DFT results

A (131) slab of BaSrGe₃ (barium strontium germanide) (Cmcm) was studied in r2SCAN, where its surface energy equals 0.52 J/m². Within LDA, a (110)-oriented cubic nickel diphosphide surface (Pa-3) (spin-restricted) is found to have a surface energy of 1.86 J/m². A (31-1) slab of Sm₃Ru₂Ge₄ (samarium ruthenium germanide) (C2/m) was studied in r2SCAN, where its surface energy equals 1.23 J/m². Within r²SCAN+U+rVV10, the (010) surface of Li2Mo2O7 (P-1) is found to have a surface energy of 0.49 J/m². Within r2SCAN, a (100)-oriented Gd₃TiO₅N surface (Cmc2₁) is found to have a surface energy of 1.32 J/m². a (01-15)-oriented intermetallic ScHfRe₃Al surface (R3m) was studied in r2SCAN, where its surface energy equals 2.51 J/m². a (100)-oriented ordered K₁.₇₅Li₀.₂₅Pb₂O₃ surface (P1) was studied in r2SCAN, where its surface energy equals 0.38 J/m². Within r²SCAN+rVV10, a (211)-oriented kesterite Ag₂ZnSiSe₄ surface is found to have a surface energy of 0.52 J/m². Within r²SCAN+rVV10, a (02-21)-oriented PtRuP₈F₂₄ surface (R3m) is found to have a surface energy of 0.07 J/m². Within r²SCAN+rVV10, the (20-21) surface of Pr3RhTe4 (P32) is found to have a surface energy of 0.85 J/m². Within r²SCAN+rVV10, a (211)-oriented tungsten dinitride surface (Fd-3m) (remark: may be polar) is found to have a surface energy of 1.47 J/m². Within r²SCAN+rVV10, the (010) surface of Sr16Ge3As2Te7 (P1) is found to have a surface energy of 0.62 J/m². a (010)-oriented BiAsO₃ surface (Pna2₁) was studied in r2SCAN, where its surface energy equals 0.24 J/m². Within r2SCAN, a (010) slab of La₅Sc₃Ti₃O₁₈ (lanthanum scandium titanium oxide) (P-1) is found to have a surface energy of 1.15 J/m². Within r2SCAN, a (111)-oriented L12 FePd₃ surface is found to have a surface energy of 1.62 J/m². a (100)-oriented Ni₃Ga₂GeSi₃ surface (Cmce) (spin-restricted) was studied in r2SCAN (remark: perhaps lowered by a distortion), where its surface energy equals 1.15 J/m². The (10-1) surface of Cs2PbSe2 (P21/c) was studied in r²SCAN+rVV10, where its surface energy equals 0.25 J/m². a (103)-oriented ordered CdTe₀.₂₅Se₀.₇₅ surface (I-42m) was studied in r2SCAN, where its surface energy equals 0.47 J/m². Within r²SCAN+rVV10, a (321) slab of BaLa₂Te₄ (barium lanthanum telluride) (I-42d) is found to have a surface energy of 0.64 J/m². The (011) surface of Ti2VO6 (C2/m) was studied in r²SCAN+rVV10, where its surface energy equals 0.87 J/m². A (111) slab of Lu₅Co₄Ge₁₀ (lutetium cobalt germanide) (P4/mbm) (spin-restricted) was studied in r2SCAN, where its surface energy equals 1.54 J/m². a (21-31)-oriented WC-type ruthenium monoboride surface was studied in r2SCAN, where its surface energy equals 3.05 J/m². a (0001)-oriented intermetallic La₂CuGa₃ surface (P6/mmm) was studied in r2SCAN, where its surface energy equals 1.23 J/m². a (0001)-oriented CaGaAlSiN₄ surface (P3₁) was studied in r2SCAN (remark: may be polar), where its surface energy equals 2.63 J/m².